{"formula": "Ga2Co", "sg": "P4/mmm", "case": "dilute Pt solute", "xc": "r2SCAN", "E_sol(Pt) [eV]": -0.69, "Pt dissolution enthalpy under solute-saturated conditions [eV]": 0.73, "volume change per Pt solute atom [Å3]": 2.5}